Calculated properties

In2Ag3Sr2 in #63 by r²SCAN => Drude plasma energy ħΩ_p 3.54 eV, RMS Fermi velocity 5.60 ×10⁵ m/s, ρλ 24.5 ×10⁻¹⁶ Ω m², smallest principal plasma frequency 2.83 eV, maximum Drude plasma frequency 3.92 eV, ρ0λ along the best axis 20.9 ×10⁻¹⁶ Ω m²
Ag2KSbBr8 in #2 by r2SCAN+rVV10 => Drude plasma energy ħΩ_p 1.42 eV, RMS Fermi velocity 2.65 ×10⁵ m/s, ρλ 70.3 ×10⁻¹⁶ Ω m², smallest principal plasma frequency 0.36 eV, maximum Drude plasma frequency 2.24 eV, ρ0λ along the best axis 30.3 ×10⁻¹⁶ Ω m²